crystal, symmetry, case, method, remark, result
Ru(acac)2(CO)2/purge/O3/purge cycle for thermal ALD of Ru on Ru(10-15), -, "doses: 10 Pa for 2 s then 100 Pa for 10 s, with 5 s purges, acac: acetylacetonate", a mean-field microkinetic model on r²SCAN+rVV10//rev-vdW-DF2 (worse than guessing on published processes), "this model missed its lab check; every site acts as a step edge in the model; the precursor already loosens a ligand as it lands; the model has no sink for the precursor's carbon, so any that stays limits growth; no sign that the precursor is stable; saturation is unsure, as dense layers rebuild the surface", maximum ALD window temperature in a 50–400 °C scan 400 °C
"Σ3 (112) symmetric tilt grain boundary about the [1-10] axis in CsCl-type NiAl, with an interstitial H", -, GB solute coverage = 2.49 atoms nm⁻², r2SCAN, -, d_min(H-Ni) 1.57 Å; expansion normal to the boundary relative to the clean boundary 0.04 Å
a-In–Ga–Zn–O with cation ratio In:Ga:Zn = 2:2:1, -, "O atom (bonded to 2 In and 1 Ga; 3.64 Å from the defect) at interstitial H (charge -1; as a hydroxyl; nearest metals In at 2.6 Å, In at 2.8 Å, In at 2.9 Å, Ga at 3.0 Å and In at 3.1 Å)", r2SCAN, "such values missed their lab check; a learned potential made the glass; the structure isn't a minimum in HSE06; metals trap two of the electrons, and in HSE06 such forms are almost never as stable as charge +1; includes a lasting rearrangement of the glass", nuclear quadrupole coupling constant C_Q of ¹⁷O 4.83 MHz; asymmetry parameter of the nuclear quadrupole interaction 0.85
gas-phase reaction Sn(NEtMe)2 → SnH(NEtMe) + MeN=CHMe, -, -, ωB97M-V//PBE0-D3(BJ), not checked against measurements, "ΔH^‡(298 K), single step 130.6 kJ/mol; G_TS − G_reactants at 298 K and 1 bar, single step 130 kJ/mol; G_TS − G_reactants at 500 K and 1 bar, single step 129 kJ/mol; G_TS − G_reactants at 700 K and 1 bar, single step 128 kJ/mol"
GaAs, -, "molybdenum in an interstitial position (Mo_i), charge 0, atom: As with 4 Ga at 2.44 to 2.51 Å and 1 Mo at 2.86 Å, 2.9 Å from the defect", PBEsol ΔSCF on r²SCAN geometries, such values missed their lab check; one k-point can split like atoms by about 0.3 eV, As 3d BE shift vs. pristine crystal -0.06 eV
amorphous InGaZnO4, -, "O atom (bonded to 3 In and 1 Zn; 3.88 Å from the defect) at an O vacancy holding one H (charge +1; as H on metal; the missing O was bonded to 2 In and 2 Zn; nearest metals Zn at 1.9 Å, In at 2.0 Å, In at 2.4 Å, Zn at 2.5 Å and Zn at 3.8 Å)", r2SCAN, such values missed their lab check; a learned potential made the glass, nuclear quadrupole coupling constant C_Q of ¹⁷O -2.09 MHz; asymmetry parameter of the nuclear quadrupole interaction 0.88
antipolar orthorhombic (Pbca) HfO2 with Ca on 3.12% of the cation sites and compensating vacancies on 1.56% of the O sites, -, "clamped to the polar phase's (111) plane at -3% biaxial strain, in its own lowest orientation, one quasi-random Hf31CaO63 cell", HSE06 on r²SCAN+rVV10 geometries, not checked against measurements, "highest occupied electronic level measured from that of the polar Pca2_1 film, with energies lined up at the anions -0.12 eV; conduction band minimum relative to that of the polar Pca21 film (aligned at the anions) 0.07 eV"
wurtzite Zn0.67Mg0.33O(0001) film sandwiched between two Ir(111) electrodes under short-circuit boundary conditions, -, "film: 8 cation layers, single domain, alloy ordering: zigzag minority-cation chains, electrodes: FCC Ir strained to film, interfaces: abrupt", r²SCAN+rVV10, "this method missed its lab check; a band edge is near the Fermi level in r2SCAN+rVV10, so carriers may spill into the film; includes any change in the interface's bonding", "n-type Schottky barrier for P away from the electrode relative to P toward it -0.92 eV; electron barrier change ΔΦ_n upon switching, scaled to the thick-film limit (polarization away from the electrode minus toward it) -0.88 eV; effective screening length -0.047 Å"
isolated Sc⁰–Br⁰ atom pair, -, "zero of energy at infinitely separated atoms, lowest electronic state obtained", scalar-relativistic LDA, not checked against measurements, interaction energy ΔE_int at 2 Å -3.737 eV; interaction energy ΔE_int at 2.2 Å -4.760 eV
gas-phase reaction Ga(iPr)3 + NH3 → Ga(iPr)2(NH2) + C3H8, -, -, PBE0-D3(BJ), -, absolute wavenumber of the transition state's imaginary normal mode 1508 cm⁻¹; length of the N-H bond being cleaved at the first-order saddle point 1.312 Å; length of the Ga-C bond being cleaved at the first-order saddle point 2.273 Å; C-H distance of the forming bond at the TS 1.437 Å; Ga-N distance of the forming bond at the TS 2.012 Å
SiH3Br bound to the Si-terminated (210) face of TiSi (unit cell with b < c < a), -, -, rev-vdW-DF2, this method missed its lab check, adsorption energy (negative values indicate binding) -1.61 eV; E_f [SiH4(g)/HBr(g)/H2(g) reference] -2.34 eV
"Si(100)-(2×1), with one Cl on each dimer atom", -, "(dimethylamino)trimethylsilane adsorbed, 1.18 nm² cell", transition-state theory on rev-vdW-DF2//r²SCAN+rVV10, not checked against measurements, log10(k_des/s⁻¹) for molecular desorption at 150 °C 12.9
W solute at the bcc Mo Σ7 (321)[-111] STGB, -, "substitutional solute on the Mo site, 2.69 atoms nm⁻²", r2SCAN, the solute's site lies off the boundary plane, d_min(W-Mo) 2.70 Å; Bader charge q_B of the W impurity -0.13 e; expansion normal to the boundary relative to the clean boundary 0.00 Å
amorphous indium-gallium oxide (3:1 In:Ga), -, "In atom (bonded to 6 O at 2.10 to 2.60 Å), pristine, quenched model 2", r2SCAN, "such values missed their lab check, which had only other elements; a learned potential made the glass", ¹¹⁵In C_Q 229 MHz; asymmetry parameter of the nuclear quadrupole interaction 0.51
"β-phase Si3N4(0001) with mixed surface termination, 6.0 NH2 plus 6.0 NH per nm²", -, "etch step (*N)SiF3 + NH3(g) → *NH + SiF3(NH2)(g) (NH3 breaking the last Si-N back bond; once the site has reacted with 2 HF), 1.50 nm^2 surface supercell", rev-vdW-DF2//r²SCAN+rVV10, r2SCAN+rVV10 missed its lab check on barriers; a higher saddle may lie on the way; the saddle covers only a later part of the step, "activation energy E_a, referenced to the adsorbed state 0.94 eV; transition-state energy relative to the separated reactants 0.38 eV"
monoclinic HfO2, -, "substitutional tungsten on the hafnium site (W_Hf), charge 0, spin 1, about C1 symmetry, nucleus: W with 7 O at 2.02 to 2.19 Å, part of the defect and with the most spin", HSE06, "transition-metal guests' couplings missed their lab check; the orbital term is left out, and may be large; the isotropic part lacks core polarization; in a test radical the isotropic part was over 25% off the all-electron value", b(¹⁸³W) (hyperfine tensor with A∥ = a + 2b) 9.77 MHz
Ni2Si, Pnma, "off-center H on Ni's site, the 4c Ni site whose nearest neighbor is Si at 2.29 Å", PBEsol, not checked against measurements, "formation energy relative to the most stable H site in the extreme Ni-rich limit, where a native defect has zero formation energy 1.46 eV; formation energy relative to the most stable H site in the extreme Si-rich limit, where a native defect has zero formation energy 0.02 eV; defect formation energy relative to the lowest-energy H site, with chemical potentials halfway between their extremes 0.38 eV"
rhombohedral InSe, -, "substitutional arsenic on the selenium site (As_Se), Wyckoff 3a site, 3-fold coordinated by In, mean neighbour distance 2.65 Å", HSE06, may be too deep; not checked against measurements, (0/-1) charge transition level above the VBM 0.15 eV; (0/-1) charge transition level below the CBM 1.01 eV
reaction AlH(EtCp)* → Al(EtCp)* + H* on Al/Ir-terminated IrAl(110), -, -, RPBE//rev-vdW-DF2, this method puts whole depositions too far uphill, reaction energy with each species adsorbed separately -1.27 eV
gas-phase dissociation Nb(NtBu)Cl3⁻ → NbCl3 + NtBu⁻, -, -, ωB97M-V//ωB97X-D3(BJ), not checked against measurements; the double hybrid and the other functionals disagree, dissociation energy at 0 K 6.96 eV
electron-impact ion-pair dissociation of gas-phase [MgBr2]2 into MgBr2⁺ and MgBr2⁻, -, -, ωB97M-V//ωB97X-D3(BJ), not checked against measurements, thermodynamic threshold energy at 0 K 10.93 eV
gas-phase reaction SiCl3OCH(CH2N(CH3)2)(CH3) → CH3N(CH2)CH3 + SiCl3OCHCH3, -, -, PBE0-D3(BJ), not checked against measurements, "ΔH_298K of reaction 322.8 kJ/mol; ΔrS at 298 K, 1 bar 232 J/(mol K)"
the reaction Nb(CH3O)2* + H* → Nb(CH3O)* + CH3OH* on Si-terminated NbSi2(10-12), -, -, r²SCAN+rVV10//rev-vdW-DF2, "the same calculation in rev-vdW-DF2 missed its lab check; a lower path, on which other bonds change too, may exist; only an estimate, as no saddle converged", transition-state energy relative to the separately adsorbed reactants 2.09 eV
"P42/nmc tetragonal ZrO2, La on 6.25% of cation sites, compensating O vacancies on 1.56% of O sites", -, "relaxed lattice parameters and positions (zero stress), one Zr30La2O63 SQS, no configurational averaging", HSE06 on r²SCAN+rVV10 geometries, the same calculation in r2SCAN+rVV10 missed its lab check, "energy difference from the polar Pca2_1 phase, E − E(Pca2_1) 4.1 meV per formula unit"
"the aqueous conversion of [Cu(NH2OH)2(H2O)]⁺ (T-shaped, singlet, ligand bound by 2 amine N, protonated at O on N ×2) to [Cu(NH2OH)2(H2O)2]⁺ (seesaw, singlet, ligand bound by 2 amine N, protonated at O on N ×2)", -, "balanced by liquid water; ligand, in any protonation state: hydroxylamine", LC-ωPBE-D3(BJ)/SMD//B3LYP-D4 with no outer waters, not checked against measurements, "standard Gibbs energy change (ΔG°, 25 °C) 21.6 kJ/mol"
a-In–Ga–Zn–O with cation ratio In:Ga:Zn = 3:1:1, -, "Ga atom (bonded to 4 O at 1.83 to 1.90 Å), pristine, quenched model 4", r2SCAN, "such values missed their lab check; a learned potential made the glass; the sign means little, as η is near 1", ⁷¹Ga C_Q -13.0 MHz; asymmetry parameter of the nuclear quadrupole interaction 0.90
gaseous Fe(thd)2, -, "thd: 2,2,6,6-tetramethyl-3,5-heptanedionato", ωB97M(2)//PBE0-D3(BJ), -, E(triplet) − E(quintet) 31.0 kJ/mol
amorphous indium-gallium oxide (2:1 In:Ga), -, "In atom (neighbours O at 2.07, 2.10, 2.18, 2.24 and 2.26 Å; nearest metal Ga at 3.08 Å; 3.68 Å from the defect) at interstitial H (charge +1; as a hydroxyl; nearest metals Ga at 2.3 Å, Ga at 2.5 Å, In at 2.7 Å, In at 3.1 Å and In at 3.3 Å)", LAK on r²SCAN geometries, "such values missed their lab check, which had only other elements; a learned potential made the glass; includes a lasting rearrangement of the glass", ¹¹⁵In C_Q 166 MHz; asymmetry parameter of the nuclear quadrupole interaction 0.36
an isolated pair of neutral Ne and Cs atoms, -, lowest electronic state found, scalar-relativistic r²SCAN, -, energy of the HOMO with the atoms 1.2 Å apart -2.31 eV; energy of the HOMO with the atoms 1.3 Å apart -2.31 eV; energy of the HOMO with the atoms 1.4 Å apart -2.30 eV; energy of the HOMO with the atoms 1.5 Å apart -2.28 eV; energy of the HOMO with the atoms 1.6 Å apart -2.26 eV; energy of the HOMO with the atoms 1.8 Å apart -2.22 eV
HfCp2Cl2 adsorbed on amorphous Al2O3 with 7.2 OH per nm², -, "molecular adsorption, coverage 0.90 nm⁻²", RPBE-D3//r²SCAN+rVV10, "not checked against measurements; one small patch, and a learned potential made the glass; the surface is metastable, as it has a lower form", E_ads (negative for stable adsorption) -1.23 eV
GeSi3, "P-4m2, #115", "substitutional iridium on the silicon site (Ir_Si), ordered alloy, Wyckoff position 1c coordinated by 4 Si atoms at 2.36 Å on average", r²SCAN with HSE06 band edges, "spin-orbit coupling matters here, and is left out; less sure for a partly filled d or f shell; a charge may not be stable; this method missed its lab check", (0/-1) charge transition level above the VBM 0.81 eV; (0/-1) charge transition level below the CBM 0.11 eV
bare MgO(100), -, "top Mg atom (originally bonded to 5 O) carrying 1 hfac (the surface has 1 H on its O atoms), 1.41 nm² cell", r²SCAN+rVV10, -, Bader charge of the Mg atom 1.75 e; net Bader charge of all ligands -1.05 e; Δz of the Mg atom (positive outward) 0.11 Å; smallest bond length linking the magnesium atom to the surface 2.02 Å; number of remaining Mg–surface bonds 5